First-principles data

formula & symmetry & method & remark & energy of mixing from HfTi3O8 and HfSn3O8 in the Immm structure [meV/atom] \\
\hline
HfTiSn$_2$O$_8$ & Imm2 & GGA-PBEsol & - & 25.91 \\
HfTi$_2$SnO$_8$ & Imm2 & rSCAN & doubtful: it includes the strain energy of another functional's geometry & 15.30 \\